First-principles data

Crystal	Case	Theory	Remark	¹⁷O QCC (C_Q) [MHz]
amorphous In-Ga-Zn oxide (In:Ga:Zn = 2:3:1)	O atom (bonded to 2 In and 1 Zn; to 2 In, 1 Ga and 1 Zn without the defect; 2.24 Å from the defect) at an O vacancy (charge +2; the missing O was bonded to 2 In and 2 Zn; nearest metals In at 1.8 Å, Zn at 2.0 Å, Zn at 2.3 Å, In at 3.0 Å and Ga at 3.3 Å)	LAK on r2SCAN geometries	such values missed their lab check; a learned potential made the glass	5.21